First-principles data

hybrid DFT (HSE06) predicts that In on the Nb site in NbAs (I4₁md) (substituted fraction x = 1/18) (remark: doubtful) has a ΔE_sub of 3.88 eV.
DFT (PBEsol) gives Au on the Ag site (site 1 of 2) in Ag₃PSe₄ (I4̄2m) (substituted fraction x = 1/12) a ΔE_sub of 0.45 eV.
DFT (PBEsol) predicts that Ru on the Rh site in MgRh₂Pt (P4/mmm) (substituted fraction x = 1/16) has a ΔE_sub of 0.73 eV.
DFT (LDA) predicts that P on the N site in LaZrN₂ (R3̄m) (substituted fraction x = 1/14) (remark: doubtful: it includes the strain energy of another functional's geometry) has a ΔE_sub of 2.60 eV.
GAM predicts that Sb on the Cu site in stannite-type Cu₂ZnSiTe₄ (substituted fraction x = 1/8) has a ΔE_sub of 2.36 eV.
DFT (PBEsol) predicts that Cl substituting for Br in Pb2As3O6Br (P21/m) (1 in 4) has a ΔE_sub of -0.12 eV.
DFT (PBEsol) gives Os on the Fe site in FePd₅Sb (P4/mmm) (substituted fraction x = 1/4) a ΔE_sub of 1.98 eV.
hybrid DFT (HSE06) gives Bi on the Si site (next to 5 Ir and 4 Ta) in TaIrSi (P2₁/m) (substituted fraction x = 1/12) (remark: doubtful: it includes the strain energy of another functional's geometry) a ΔE_sub of 4.71 eV.
DFT (PBEsol) gives N on the O site in Hf₃ZrO (Pm3̄m) (substituted fraction x = 1/8) a ΔE_sub of 1.46 eV.
SG4 gives Si on the P site (site 2 of 2) in ordered NbAs₀.₅P₀.₅ (C2) (substituted fraction x = 1/9) (remark: doubtful: it includes the strain energy of another functional's geometry) a ΔE_sub of 1.42 eV.
WC gives In on the Sn site (next to 4 S and 2 Te) in Sn₃PtS₆Te₂ (Cm) (substituted fraction x = 1/12) (remark: doubtful: it includes the strain energy of another functional's geometry) a ΔE_sub of 0.04 eV.
DFT (PBEsol) gives W on the Hf site in HfZrNbN₃ (P6̄m2) (substituted fraction x = 1/8) a ΔE_sub of 3.15 eV.